Simulation summary

Hf2MoCd [P4/mmm, no. 123]
functional: DFT (LDA)
electronic DOS in a window of about ±0.2 eV centered on the Fermi energy: 0.738 states/eV per atom
average band velocity magnitude at E_F: 3.920 10⁵ m/s

Pt3NiGe4 [Pm]
functional: OFR2
electronic DOS in a window of about ±0.2 eV centered on the Fermi energy: 0.311 states/eV per atom

Ni3AgSn3 [Cm, no. 8]
functional: TM
calculated bandgap: 0.00 eV

InGa4P2As3 [Imm2]
functional: PET-OMAD-S (machine-learned potential)
Voigt–Reuss–Hill shear modulus: 36.09 GPa
aggregate Young's modulus Y (VRH): 91.72 GPa
ν_H: 0.271
empirical-model Hv: 5.450 GPa
longitudinal sound speed in the polycrystalline material: 4.799 km s⁻¹
transverse wave speed c_T in a polycrystalline solid: 2.691 km s⁻¹

CsMg3CdP3 [Pmm2]
functional: EV93
m_h* (harmonic average over directions): 1.563 m_e

Cs2VI5Br [I4mm, no. 107]
functional: DFT (PBEsol)
remark: doubtful: it relaxed to a cell whose proportions differ from the given one's by over 8%
electronic DOS in a window of about ±0.2 eV centered on the Fermi energy: 0.853 states/eV per atom
spin polarization P close to the Fermi level: 87.94 %
maximum spin magnetic moment on a single atom: 1.219 Bohr magnetons

Pb2NbIrO6 [Fm-3m]
functional: hybrid DFT (HSE06)
V/N: 12.8 Å³ per atom

Fe3B2 [P4/mbm, no. 127]
functional: DFT (PBEsol)
elastic stiffness constant C13: 203.1 GPa
elastic stiffness constant C33: 337.2 GPa
elastic stiffness constant C44: 201.3 GPa
maximum spin magnetic moment on a single atom: 1.826 Bohr magnetons
magnetocrystalline anisotropy energy (MAE, easy axis positive): -0.020 meV/atom
magnetocrystalline anisotropy constant K (K > 0 for an easy axis): -0.392 MJ/m³

Rh4Co5Ni [P-6m2], +2% uniaxial strain along [11-20]
functional: DFT (PBEsol)
lattice parameter a: 2.587 Å
lattice parameter c: 20.37 Å
density ρ: 10.62 g/cc
mean nearest-neighbour (NN) spacing: 2.477 Å
d_min(Ni–first shell): 2.435 Å
longest Ni bond length in the first coordination shell: 2.639 Å

Ba2BiTaO6 [R-3, no. 148], applied [1-100]–[0001] shear of +1.2%
functional: DFT (PBEsol)
remark: doubtful
m_h* (harmonic average over directions): 0.414 m_e

Y2CoIr2Au [C2/m, no. 12]
functional: DFT (LDA)
electronic DOS in a window of about ±0.2 eV centered on the Fermi energy: 1.013 states/eV per atom
spin polarization P close to the Fermi level: -34.96 %
maximum spin magnetic moment on a single atom: 1.199 Bohr magnetons

Mn2Fe3Pt2Ni3 [P4/mmm, no. 123]
functional: AM05
remark: doubtful: it includes the strain energy of another functional's geometry
ΔE_f: -0.06 eV atom⁻¹

SnPt3S8 [C2/m, no. 12]
functional: GFN1-xTB (tight binding)
remark: doubtful
m_e*: 0.49 m_e

CaTaNbIr3 [I4/mmm, no. 139]
functional: SCAN+rVV10
electronic DOS in a window of about ±0.4 eV centered on the Fermi energy: 0.735 states/eV per atom

C10H20MgO12 [P-1, no. 2], at 1.5 GPa
functional: HSE06+D3(BJ)
m_e*: 1.88 m_e

CoPd3 [P4/nmm], on the lattice of CoNi3
functional: PBEsol+SOC
net magnetization: 0.42 μB per atom
expt.: unstrained CoPd3 (phase not stated): saturation moment per atom 0.85 μB (extrapolated to 0 K and infinite field, magnetic induction)

ScIn3S6 [R3]
functional: DFT (r2SCAN)
calculated bandgap: 1.89 eV

Pb2Hg4SSe5 [P3m1, no. 156]
functional: DFT (LDA)
remark: doubtful: the gap is so narrow that the bands may be crossed or inverted
calculated bandgap: 0.11 eV

In4AsSb3 [Pc]
functional: MACE-MPA-0 (machine-learned potential)
Voigt–Reuss–Hill shear modulus: 17.55 GPa
aggregate Young's modulus Y (VRH): 46.27 GPa
highest Gamma-point phonon wavenumber of the calculated cell: 193.9 1/cm
energy relative to the Pmm2 ordering: 1.232 meV/atom
ν_H: 0.318
empirical-model Hv: 2.650 GPa

Hf2Fe2In [P4/mbm, no. 127]
functional: TM
electronic DOS in a window of about ±0.2 eV centered on the Fermi energy: 0.736 states/eV per atom
spin polarization P close to the Fermi level: -5.39 %
maximum spin magnetic moment on a single atom: 1.710 Bohr magnetons

NaHgS [C2/m]
functional: DFT (PBEsol)
bulk elastic modulus: 17 GPa

Fr8Pd4SbAs3 [Imm2, no. 44]
functional: EV93
electronic DOS in a window of about ±0.4 eV centered on the Fermi energy: 0.579 states/eV per atom

K2NiCl5 [I4mm, no. 107]
functional: MACE-MPA-0 (machine-learned potential)
bulk elastic modulus: 18 GPa

Ta2SnS2Se4 [P3m1, no. 156]
functional: DFT (LDA)
calculated bandgap: 0.00 eV

zirconium diselenide [R-3m, no. 166]
functional: DFT (LDA)
bulk elastic modulus: 35 GPa

C15 PuAl2
functional: hybrid DFT (HSE06)
remark: not the ground state
calculated bandgap: 0.00 eV
expt.: band gap 0 eV (MgCu2 type, metallic, no gap)

C6H6S6 [P2_1/c, no. 14], at 1.5 GPa
functional: vdW-DF-cx
calculated bandgap: 2.28 eV

C46H26Br6N8O12 [P-1, no. 2]
functional: DD-r2SCANH
calculated lowest direct band-gap energy E_dir: 3.389 eV

TeS2 [R-3m]
functional: HSE06+D3(BJ)
calculated lowest direct band-gap energy E_dir: 0.893 eV

VMoIr10 [Imm2, no. 44]
functional: PET-OMat-S (machine-learned potential)
V/N: 14.4 Å³ per atom

CoAgBi6 [R-3, no. 148]
functional: DFT (r2SCAN)
V/N: 27.9 Å³ per atom

SrLa2PbO6 [R-3, no. 148]
functional: DFT (PBEsol)
elastic stiffness constant C13: 35.11 GPa
elastic stiffness constant C33: 112.0 GPa
elastic stiffness constant C44: 32.37 GPa
ν_H: 0.283
longitudinal sound speed in the polycrystalline material: 4.557 km s⁻¹
transverse wave speed c_T in a polycrystalline solid: 2.506 km s⁻¹